DFT results

Calculations on the band of the Hf-O stretch of OH bonded to Hf (mixed with the bend of OH bonded to Hf; the 3rd highest in wavenumber of 3 such; 2 modes per cell) at the reacting site before the step Hf-O-H* + SiCl4 → Hf-O-SiCl3* + HCl (earlier: HfCl4 binds at O-H and loses Cl as HCl, then H2O replaces the grafted group's Cl with OH, releasing HCl (three times)) on (101) surface of α-cristobalite SiO2 with 4.9 Q³ silanols/nm² (supercell cross-section 1.6 nm²) with PBEsol yield an average length of the bonds undergoing the stretching vibration of 2.028 Å.